Computed values

## the reaction SiBr* → Br* + Si* on Mo(110) precovered with 14.3 Si per nm², 1.12 nm² cell
harmonic transition-state theory on RPBE//rev-vdW-DF2 results
remark: the surface itself rearranges; the layer rearranges into a higher form than its reference, and a lower one may exist; a lower path, on which other bonds change too, may exist
log10 of the reverse rate coefficient in s⁻¹ per surface site at 300 °C, for unit coverages of the reacting species: 5.5

## the reaction NH* → H* + N* on Si-terminated tetragonal MoSi2(112)
harmonic transition-state theory on rev-vdW-DF2 results
remark: this method missed its lab check on barriers; the surface itself rearranges
log10 of the reverse rate coefficient in s⁻¹ per surface site at 300 °C, for unit coverages of the reacting species: 2.1

## reaction Ru(EtCp)(dmpd)* + O* → Ru(CH3C(CH)CHC(CH2)CH3)(EtCp)* + OH* on Ru(10-15), dmpd: 2,4-dimethylpentadienyl
harmonic transition-state theory on r²SCAN+rVV10//rev-vdW-DF2 results
remark: the same calculation in rev-vdW-DF2 missed its lab check on barriers
log10 of the reverse rate coefficient in s⁻¹ per surface site at 300 °C, for unit coverages of the reacting species: 1.9